First-principles data

monoclinic In₆NPAs₄ (Pm, No. 6), neutral copper interstitial (Cuᵢ), calculated in a cell of 24 atoms by hybrid DFT (HSE06) → calculated gap between filled and empty levels 0.000 eV
L12 YPd₃ (Pm-3m, No. 221) by DFT (r2SCAN) → lattice constant a 4.095 Å; vs measured: a = 4.076 Å (ordered Cu3Au type)
CN (Pnnm), B substituting for N, 1 in 16 by GW (G₀W₀@PBEsol) → calculated gap between filled and empty levels 2.483 eV
cubic Zr₃InC (Pm-3m, No. 221), substitutional niobium impurity at the zirconium site (Nb_{Zr}), 16.7% Nb-doped by DFT (PBEsol) → density of states within about 0.4 eV of the Fermi level 0.585 states/eV per atom
cubic Hf₄Co₇Ge₆ (Im-3m, No. 229), substitutional lanthanum impurity at the hafnium site (La_{Hf}), 1/8 substitution by DFT (LDA) → density of states within about 0.4 eV of the Fermi level 0.525 states/eV per atom
rhombohedral BaSrPtGe (R3m, No. 160), (11-20) surface plane, slab thickness = 4.4 Å by DFT (PBEsol) (remark: doubtful) → density of states within about 0.2 eV of the Fermi level 1.070 states/eV per atom
Ti4Co7Ge3Si3 (R3m), Ni substituting for Co (12-fold site), 1 in 14 by hybrid DFT (HSE06) (remark: doubtful: the cells may differ in a second way, such as a distortion that only some of them made, so their differences needn't come from the stated change) → density of states within about 0.4 eV of the Fermi level 0.471 states/eV per atom
trigonal BaMnP₂Se₈ (P-3, No. 147), (11-20) surface plane, slab thickness = 9.1 Å by WC → magnetic moment 0.25 μB per atom
hexagonal Ca₃AsP₂ (P-62m, No. 189), neutral missing calcium atom (v_{Ca}) (site 1 of 2), vs. pure elements, 36 atoms/cell by optPBE-vdW (remark: doubtful: it includes the strain energy of another functional's geometry) → formation energy 3.91 eV
monoclinic Cd₂HgTe₃ (Cc, No. 9), (010) surface plane, slab thickness = 6.9 Å by hybrid DFT (HSE06) → calculated smallest direct gap 1.950 eV
monoclinic Mn₄FeNi₅ (C2/m, No. 12) by DFT (PBEsol) → density of states within about 0.2 eV of the Fermi level 1.005 states/eV per atom, spin polarisation near the Fermi level -66.46 %, largest spin moment on one atom 3.389 μB
monoclinic Na₃ErCl₆ (P2₁/c, No. 14), (010) surface plane, slab thickness = 7.3 Å by DFT (PBEsol) → calculated band gap 0.64 eV
trigonal SrSiVBiO₈ (P3, No. 143) by DFT (PBEsol) → formation energy -2.08 eV per atom
trigonal LaScCu₃Ni (P3m1, No. 156) by BEEF-vdW → formation energy -0.27 eV per atom
orthorhombic ordered Si₁.₅Ge₀.₅C (Cmc2₁, No. 36) by DFT (r2SCAN) → formation energy 0.03 eV per atom
tetragonal Fe₆CoPt₂Ni (P4mm, No. 99) by DFT (r2SCAN) → density of states within about 0.4 eV of the Fermi level 0.604 states/eV per atom, spin polarisation near the Fermi level -55.37 %, largest spin moment on one atom 3.230 μB